| compound | case | theory | remark | initial-state chemical shift of the O 1s binding energy from its mean in the defect-free film [eV] | O 1s binding energy shift in the initial-state approximation, relative to the same atom without the defect [eV] |
|---|---|---|---|---|---|
| a-InGaZnO4 at a low density of 4.75 g/cm³ | O atom (bonded to 1 In and 2 Zn; 4.00 Å from the defect) at an O vacancy holding two H (charge +2; as one H on metal and a hydroxyl; the missing O was bonded to 2 In, 1 Ga and 1 Zn; nearest metals Ga at 1.9 Å, In at 2.2 Å, In at 2.6 Å, Zn at 2.6 Å and Zn at 3.5 Å) | r2SCAN meta-GGA | not checked against measurements; a learned potential made the glass; without the cell's charged background, about 0.2 eV higher per unit of positive charge; with the core hole its sign may differ | 0.06 | 0.43 |